Crystal, Symmetry, System, Functional, Conduction band minimum below the vacuum level [eV], measured
ferroelectric LN (11-20) surface, R3c, t_film = 7.8 Å, HSE06@PBE, 3.4, LiNbO3 (R3c): electron affinity = 1.5 eV
ordered InTe₀.₅S₀.₅, -, ultrathin sheet, r2SCAN meta-GGA, 3.6, -
Zn₂AsBr (11-20) surface, R3m, t_film = 4.1 Å, DFT-LDA, 3.6, -
α-quartz silicon dioxide (0001) surface, -, t_film = 9.2 Å, RPBE, 4.5, SiO2 (phase not stated): electron affinity = 0.9 eV